Computed values

hybrid DFT (HSE06) run on Ag2 O6 Si1 Te1 [R3] finished: E_f = -1.22 eV atom⁻¹
DFT (PBEsol) run on spinel calcium indium sulfide finished: E_f = -1.00 eV atom⁻¹
optB88-vdW run on ordered Mg₀.₅Zn₀.₅Se [R3m] (remark: doubtful: it includes the strain energy of another functional's geometry) finished: E_f = -1.02 eV atom⁻¹
hybrid DFT (HSE06) run on As1 Cd1 Se1 Tl1 [R3m] (remark: doubtful: it includes the strain energy of another functional's geometry) finished: E_f = -0.32 eV atom⁻¹
hybrid DFT (HSE06) run on Cu1 Ru2 Sc3 [P4/mmm] (remark: doubtful: it includes the strain energy of another functional's geometry) finished: E_f = -0.64 eV atom⁻¹
r2SCAN+rVV10 run on Au1 Br3 Cl1 Rb2 [Amm2] finished: E_f = -1.42 eV atom⁻¹
SevenNet-0 (machine-learned potential) run on Al1 Cu2 Ru1 [F4̄3m] finished: E_f = -0.15 eV atom⁻¹
rVV10 run on Ge3 S2 Se4 [P3̄m1] finished: E_f = -0.14 eV atom⁻¹
PET-OMAD-S (machine-learned potential) run on As4 Ga1 In4 N1 [I4̄] finished: E_f = -0.14 eV atom⁻¹
DFT (LDA) run on BaSrMgMoO6 [F-43m] finished: E_f = -3.16 eV atom⁻¹
DFT (r2SCAN) run on Hf2 Ir1 Mg1 [Fm3̄m] finished: E_f = -0.37 eV atom⁻¹
vdW-DF-cx run on Ba1 Ge6 Pt2 Sr1 [Amm2] (remark: doubtful: it includes the strain energy of another functional's geometry) finished: E_f = -0.69 eV atom⁻¹
AM05 run on Al4P3As [Pmm2] (remark: doubtful: it includes the strain energy of another functional's geometry) finished: E_f = -0.49 eV atom⁻¹
SevenNet-l3i5 (machine-learned potential) run on Al2 Co4 Nb1 Ti1 [Pmm2] finished: E_f = -0.36 eV atom⁻¹
r2SCAN+D3(BJ) run on Cd2 Hg2 S1 Se2 Te1 [P1] finished: E_f = -0.45 eV atom⁻¹
optPBE-vdW run on P1 Rb1 Zn1 [P4/nmm] finished: E_f = -0.44 eV atom⁻¹
hybrid DFT (HSE06) run on As1 La1 O1 Zn1 [R3̄m] finished: E_f = -1.99 eV atom⁻¹
DFT (PBEsol) run on Sr2RuRhSi2 [P-4m2] finished: E_f = -0.71 eV atom⁻¹
r2SCAN+D3(BJ) run on In2 S1 Se1 Te1 [P2₁/m] finished: E_f = -0.60 eV atom⁻¹
hybrid DFT (HSE06) run on Lu4 O9 Sr3 [R32] finished: E_f = -3.29 eV atom⁻¹
DFT (r2SCAN) run on Hf1 Pt1 Rh1 [P6₃/mmc] finished: E_f = -0.99 eV atom⁻¹
SevenNet-0+D3(BJ) (machine-learned potential) run on Ag2 Cs1 I3 [Immm] finished: E_f = -0.89 eV atom⁻¹
DFT (r2SCAN) run on Ga3 N1 P1 Sb1 [P3m1] finished: E_f = -0.06 eV atom⁻¹
DFT (r2SCAN) run on Cd4 S1 Se2 Te1 [P2/m] finished: E_f = -0.57 eV atom⁻¹
TPSS run on Ag2 B2 S2 Se1 Te1 [C2] finished: E_f = -0.06 eV atom⁻¹
DFT (r2SCAN) run on Ge1 Mo2 [P3̄1m] (remark: doubtful: it relaxed to a cell whose proportions differ from the given one's by over 8%) finished: E_f = 0.40 eV atom⁻¹
PET-OMat-S (machine-learned potential) run on PtAl3 [R-3m] finished: E_f = -0.41 eV atom⁻¹
AM05 run on Ti2AgAl3 [P3m1] finished: E_f = -0.11 eV atom⁻¹
DFT (PBEsol) run on ZnC₄H₄S₄ [C2] finished: E_f = -0.07 eV atom⁻¹
PET-OMat-S (machine-learned potential) run on Ba1 Ga1 Zn1 [C2/m] finished: E_f = -0.33 eV atom⁻¹
SevenNet-l3i5 (machine-learned potential) run on Fe2 Pd3 Zn1 [P4/mmm] finished: E_f = -0.23 eV atom⁻¹
TM run on Cd1 Cu2 S1 Sn1 Te3 [Cm] (remark: doubtful: it includes the strain energy of another functional's geometry) finished: E_f = -0.17 eV atom⁻¹